Calculated properties

[r2SCAN+rVV10] Cr2Rb2Se4Zn (P4_2/nnm): volume = 26.8 Å³/atom